formula  case  functional  remark  monolayer thickness (from the uncoated surface's top atom to the molecules', not counting H) [Å]
bare Ag(111) surface  ordered monolayer of the alkyne C20H38 (R-C≡CH → RCC* + ½ H2, R = octadecyl), packing density 5.56 molecules/nm², 2 per supercell  rev-vdW-DF2  this kind of calculation missed its lab check  24.3